{"formula": "C", "sg": "Fd-3m", "case": "(111) surface, 6.2 Å film, hydrogen-capped", "xc": "DFT-PBEsol", "ionization potential (IP) [eV]": 3.84}
{"formula": "rhombohedral perovskite lanthanum aluminum oxide", "case": "(112̄0) facet, d_slab = 10.7 Å", "xc": "DFT-PBEsol", "ionization potential (IP) [eV]": 6.30}
{"formula": "tetragonal lead monoxide", "case": "2D form, 4-layer slab", "xc": "HSE06@PBE", "ionization potential (IP) [eV]": 4.82}
{"formula": "I2 O6 Zn1", "sg": "P3, #143", "case": "2D form, 1-layer", "xc": "PBEsol+D3", "remark": "doubtful", "ionization potential (IP) [eV]": 5.27}
{"formula": "GaSe", "case": "sheet", "xc": "PBE+D3", "ionization potential (IP) [eV]": 5.77}
{"formula": "ordered Zr₀.₅Ti₀.₅O₂", "sg": "C2/m, #12", "case": "(110) facet, d_slab = 7.4 Å", "xc": "r2SCAN+D3(BJ)", "ionization potential (IP) [eV]": 7.39}
{"formula": "H1 Si3", "case": "2D form, bromine replacing the outermost hydrogen", "xc": "DFT-r2SCAN", "ionization potential (IP) [eV]": 5.62}
{"formula": "C2 P1 Ta1", "sg": "R3m, #160", "case": "(112̄0) facet, d_slab = 6.1 Å", "xc": "DFT-PBEsol", "ionization potential (IP) [eV]": 3.98}
{"formula": "gallia (Ga₂O₃)", "case": "(100)-oriented film, ~12 Å thick", "xc": "RPBE", "ionization potential (IP) [eV]": 7.02}
{"formula": "As2 Ga1 In4 Sb3", "sg": "Cm, #8", "case": "(010) facet, d_slab = 8.9 Å", "xc": "DFT-r2SCAN", "ionization potential (IP) [eV]": 4.89}
{"formula": "O1-NiO2", "sg": "P-3m1", "case": "sheet, 1 layer", "xc": "revPBE", "ionization potential (IP) [eV]": 7.97}
{"formula": "galena (PbS)", "sg": "Fm-3m", "case": "(001) surface, 8.8 Å film", "experiment": "PbS (Fm-3m): ionisation energy 5 eV (photoemission threshold)", "xc": "DFT (LDA)", "ionization potential (IP) [eV]": 4.53}
{"formula": "Nb1 O5 V1", "sg": "Cm, #8", "case": "(010) facet, d_slab = 3.7 Å", "xc": "DFT-PBE", "ionization potential (IP) [eV]": 6.94}
{"formula": "ordered Hg₀.₅Zn₀.₅O", "sg": "P3m1, #156", "case": "(112̄0) facet, d_slab = 5.0 Å", "xc": "DFT-PBEsol", "ionization potential (IP) [eV]": 6.13}
{"formula": "Br2 Ge1 I2 Sn1", "sg": "P2/m, #10", "case": "2D form, 3-layer slab", "xc": "rVV10", "ionization potential (IP) [eV]": 6.04}
{"formula": "chromium dibromide (CrBr₂)", "sg": "C2/m, #12", "case": "2D form, 4-layer slab", "xc": "DFT-PBEsol", "remark": "not the ground state", "ionization potential (IP) [eV]": 4.71}
{"formula": "Pb5S2Se3", "sg": "C2/m", "case": "(110) surface, 16.4 Å film", "xc": "DFT (LDA)", "ionization potential (IP) [eV]": 4.78}
{"formula": "Al1 B1 N2", "sg": "P3m1, #156", "case": "(112̄0) facet, d_slab = 7.1 Å", "xc": "WC", "ionization potential (IP) [eV]": 5.00}
{"formula": "Sr2Cl2BrI", "sg": "R3m", "case": "(11-20) surface, 9.6 Å film", "xc": "DFT-PBE", "ionization potential (IP) [eV]": 6.59}
{"formula": "Ge1 S1 Se1", "sg": "P3m1, #156", "case": "2D form, 1-layer", "xc": "DFT (LDA)", "remark": "doubtful", "ionization potential (IP) [eV]": 5.98}
{"formula": "corundum-type indium sesquioxide", "case": "(0001) facet, d_slab = 7.3 Å", "experiment": "In2O3 (Ia-3): ionisation energy 8.15 eV", "xc": "PBE0@PBE", "ionization potential (IP) [eV]": 8.29}
{"formula": "ilmenite cadmium metastannate", "sg": "R3̄, #148", "case": "(112̄0) facet, d_slab = 11.0 Å", "xc": "AM05", "ionization potential (IP) [eV]": 6.72}
{"formula": "beta-TaNO", "case": "(001) facet, d_slab = 5.1 Å", "xc": "PBE0@PBE", "ionization potential (IP) [eV]": 8.04}
{"formula": "Bi3SbSeTe5", "sg": "Cm", "case": "sheet, 1 layer", "xc": "rVV10", "remark": "doubtful", "ionization potential (IP) [eV]": 5.61}
{"formula": "ordered Sn₀.₅Ge₀.₅O₂", "sg": "Cmmm, #65", "case": "(100) facet, d_slab = 9.7 Å", "xc": "DFT-PBEsol", "ionization potential (IP) [eV]": 7.77}
{"formula": "Mg1 O4 Sn3", "case": "2D form", "xc": "DFT-HSE06", "remark": "doubtful", "ionization potential (IP) [eV]": 5.90}
{"formula": "NaNO2", "sg": "Imm2", "case": "(100) surface, 8.9 Å film", "xc": "LAK", "ionization potential (IP) [eV]": 5.80}
{"formula": "delafossite copper gallium oxide", "sg": "R3̄m, #166", "case": "(112̄0) facet, d_slab = 4.5 Å", "xc": "optB88-vdW", "ionization potential (IP) [eV]": 4.96}
{"formula": "BN", "sg": "F-43m", "case": "(110) surface, 11.5 Å film", "xc": "DFT-PBEsol", "ionization potential (IP) [eV]": 6.70}
{"formula": "Ga2SeS", "case": "neutral Se-on-S antisite in a sheet, 48-atom cell", "xc": "DFT (LDA)", "ionization potential (IP) [eV]": 5.69}
{"formula": "La1 O1 Sb1 Zn1", "case": "(100)-oriented film, ca. 8 Å thick, in the ordered crystal's own setting", "xc": "WC", "ionization potential (IP) [eV]": 2.98}
{"formula": "Al1 Ga3 In2 S2 Se4", "case": "2D form", "xc": "PBE+D3(BJ)", "remark": "doubtful", "ionization potential (IP) [eV]": 5.74}